{"formula": "a-InGaZnO4 obtained at a quenching rate of 3 K ps⁻¹", "case": "Zn atom (neighbours O at 1.90, 1.95, 2.03 and 2.05 Å; nearest metal In at 2.97 Å; 2.39 Å from the defect) at interstitial H (charge +1; as a hydroxyl; nearest metals Zn at 2.4 Å, Zn at 2.4 Å, In at 2.5 Å, Ga at 2.6 Å and Ga at 2.9 Å)", "xc": "HSE06 ΔSCF on r²SCAN geometries", "remark": "not checked against measurements; a learned potential made the glass; includes a lasting rearrangement of the glass; without the cell's charged background, about 0.2 eV higher per unit of positive charge", "Zn 2p core-level shift (CLS) from the mean Zn binding energy in the pristine film [eV]": 0.02}
{"formula": "gas-phase dissociative ionization e⁻ + Rh(Me-amd)(cod) → Rh(Me-amd)⁺ + cod + 2 e⁻", "case": "Me-amd: N,N'-dimethylacetamidinato, cod: 1,5-cyclooctadiene", "xc": "r²SCAN-D4//ωB97X-D3(BJ)", "remark": "not checked against measurements", "Eth (thermochemical, 0 K) [eV]": 10.19}
{"formula": "Cl atom loss from gas-phase NbCl5⁻ to give NbCl4⁻", "xc": "ωB97M-V//ωB97X-D3(BJ)", "remark": "not checked against measurements", "dissociation energy D_0 [eV]": 3.45}
{"formula": "InH2⁺ + Br + 2e⁻ channel in electron ionization of gaseous InH2Br", "xc": "CCSD(T)//ωB97X-D3(BJ)", "remark": "not checked against measurements", "Eth (thermochemical, 0 K) [eV]": 10.34}
{"formula": "Si–Si bond rupture in aqueous medium with HF as the etching species (silicon represented by the cluster SiHF2–SiH3)", "case": "3 extra explicit H2O, [etchant] = 1 M, associative pathway", "xc": "r²SCAN-D4/SMD//B3LYP-D4", "remark": "this method missed its lab check", "activation free energy at 25 °C (largest rise from the reactants or any earlier minimum) [kJ mol⁻¹]": 69.1, "log10(k_Eyring/s⁻¹) per bond at 25 °C with 1 mol/L etchant": 0.7}
{"formula": "surface-hydroxylated m-ZrO2(-111) (4.5 OH_br/nm²)", "case": "surface Zr atom (bonded to 8 O; 1.9 Å below the adsorbate-free surface's top heavy atom) beside intact adsorbed HCOOH, adsorption density 0.75 nm⁻²", "xc": "r²SCAN ΔSCF on r²SCAN+rVV10 geometries", "remark": "its lab check passed, but had no case like this; its calibration, in a metal, may not carry over; at best metastable, as a reacted form is lower; a bond of the surface opens; less sure for a transition metal in a compound", "binding energy Eb of the zirconium 3d5/2 level with respect to the vacuum level of the surface without adsorbates (calibrated to one measured line) [eV]": 186.31}
{"formula": "amorphous In2O3 with an O vacancy", "case": "structure 2, 180 atoms per cell, EF = EC, μ = ½E(O2)", "xc": "HISS", "remark": "a learned potential made the glass; not checked against measurements; corrected for the glass's own relaxation", "ΔEf(min) + ΔEm(long-range) for charge state +2 [eV]": 3.15}
{"formula": "SiHI3 on Ru/Si-terminated RuSi(110) (CsCl prototype)", "xc": "detailed balance with unit sticking on rev-vdW-DF2", "remark": "this method missed its lab check on binding energies", "common logarithm of the desorption rate coefficient k_des in s⁻¹ at 200 °C": 6.0, "common logarithm of the desorption rate coefficient k_des in s⁻¹ at 300 °C": 7.9, "common logarithm of the desorption rate coefficient k_des in s⁻¹ at 400 °C": 9.2}